{"formula": "surface reaction SiHOH_ads → SiOH_ads + H_ads on single-crystal Mo(110)", "xc": "harmonic transition-state theory on RPBE//rev-vdW-DF2", "decadic logarithm of the forward rate coefficient in s⁻¹ at 200 °C": 12.9, "decadic logarithm of the forward rate coefficient in s⁻¹ at 300 °C": 12.9, "decadic logarithm of the forward rate coefficient in s⁻¹ at 400 °C": 12.9, "log10 of the backward rate constant in site⁻¹ s⁻¹ at 300 °C and unit coverages": 9.5}